Calculated properties

Q: What does PBEsol give for CuAg3Al4O8 (space group R-3m)?
A: The bulk modulus is 173 GPa.

Q: What does HSE06 give for Hf substituting for U in UTl3 (space group Pm-3m) (1 in 8)?
A: The density of states within about 0.4 eV of the Fermi level is 0.405 states/eV per atom, the spin polarisation near the Fermi level is 6.58 %, the net spin moment of the cell is 3.259 μB and the largest spin moment on one atom is 2.800 μB.

Q: What does LDA give for neutral Nb on the Te site in monoclinic NbTeBr₃ (space group P2/c) (40-atom simulation cell) (remark: doubtful: the moment doesn't fit the electron count, so bands are partly filled on this k-mesh)?
A: The calculated widest gap near the Fermi level is 0.480 eV and the calculated gap between filled and empty levels is 0.000 eV.

Q: What does PET-OMat-S (machine-learned potential) give for trigonal In₃Al₃NP₅ (space group P3m1)?
A: The shear modulus (Hill average) is 39.19 GPa, the Young's modulus (Hill average) is 100.3 GPa, the elastic constant C11 is 133.8 GPa, the elastic constant C12 is 48.77 GPa, the elastic constant C13 is 41.49 GPa and the elastic constant C33 is 153.4 GPa.

Task: estimate the HSE06 result for the (1 1 0) surface plane of tetragonal Co₂NiGa₃ (space group P4/mmm) (t_film = 3.9 Å).
Answer: calculated band gap 0.00 eV

Q: What does r2SCAN give for rhombohedral Y₃ScRu₆Ni₂ (space group R3m)?
A: The volume is 16.7 Å³/atom.

Q: What does r2SCAN+rVV10 give for a substitutional Ni impurity at the B site in hexagonal Ca₃BPO₃ (space group P6₃/mmc) (1 of 6 replaced)?
A: The net spin moment of the cell is 3 μB and the largest spin moment on one atom is 1.482 μB.

Task: estimate the r2SCAN result for a neutral B interstitial in NbCo5 (space group F-43m) (24-atom cell).
Answer: density of states within about 0.4 eV of the Fermi level 0.967 states/eV per atom, spin polarisation near the Fermi level -51.44 %, net spin moment of the cell 26.59 μB and largest spin moment on one atom 1.787 μB

Q: What does BEEF-vdW give for a substitutional In impurity at the Ag site in trigonal AgCuAl₃ (space group P3̄m1) (1 of 8 replaced)?
A: The density of states within about 0.4 eV of the Fermi level is 0.325 states/eV per atom.

Task: estimate the LDA result for the (10-10) surface of La2Zn6Ge3 (space group P-62m) (6.6 Å film).
Answer: work function 3.43 eV

Task: estimate the PBEsol result for a neutral Pd-site vacancy (site 3 of 4) in orthorhombic TiMoPd₆ (space group Pmm2) (32-atom simulation cell, with respect to the elemental phases).
Answer: formation energy 2.14 eV

Task: estimate the SevenNet-0 (machine-learned potential) result for hexagonal U₂OsAl₃ (space group P6₃/mmc).
Answer: formation energy -0.30 eV/atom

Task: estimate the PBEsol result for a (001)-cut slab of Pd₈Al (with a thickness of about 8 Å).
Answer: lattice constant a 8.200 Å, mean distance to the nearest neighbour 2.633 Å and height between the outermost atoms 5.755 Å

Task: estimate the r2SCAN+SOC result for monoclinic BaAuSbSe₃ (space group P2₁/m) (remark: doubtful: it includes the strain energy of another functional's geometry).
Answer: formation energy -0.89 eV/atom

Q: What does r2SCAN+D3(BJ)-ATM give for a neutral Pt vacancy (site 1 of 4) in Ca2ScPt7P3 (space group I-4m2) (26-atom cell)?
A: The density of states within about 0.4 eV of the Fermi level is 0.330 states/eV per atom.

Q: What does N12-SX give for rhombohedral Ga₄Al₂N₅P (space group R3)?
A: The calculated widest gap near the Fermi level is 3.285 eV and the calculated gap between filled and empty levels is 3.285 eV.

Task: estimate the HSE06 result for orthorhombic Mg₃Ta₂TiOs₆ (space group Cmmm).
Answer: volume 15.1 Å³/atom

Task: estimate the SOGGA result for a (101̄0)-cut slab of WCr₂ (with a thickness of about 8 Å).
Answer: work function 4.54 eV

Task: estimate the r2SCAN result for Ta8V8Fe5Co3 (space group P422).
Answer: calculated band gap 0.00 eV

Q: What does r2SCAN+SOC give for the (1 1 0) surface plane of tetragonal Ca₂MgAu (space group P4/mmm) (t_film = 5.1 Å)?
A: The surface energy is 0.61 J/m2.

Q: What does MACE-MPA-0 (machine-learned potential) give for Fe3PtNi2 (space group Pmma)?
A: The volume is 12.3 Å³/atom.

Task: estimate the HSEsol result for a (001)-cut slab of Co₂Ni (slab thickness ca. 10 Å, Miller indices {100} in the underlying cubic lattice, Fe substitution at the outermost Co positions).
Answer: magnetic moment 1.77 μB/atom

Q: What does HSEsol give for a neutral Sc vacancy (15-fold site) in Sc3Pd2Zn7 (space group C2/m) (36-atom cell)?
A: The density of states within about 0.4 eV of the Fermi level is 0.481 states/eV per atom.

Task: estimate the PBEsol+DMFT result for the (1 0 0) surface plane of tetragonal CaNi₂In₂ (space group I4/mmm) (t_film = 4.3 Å).
Answer: largest lasting moment of a d shell in the paramagnet 0.066 μB, largest instantaneous moment of a d shell 0.957 μB and mass enhancement of the quasiparticles 1.235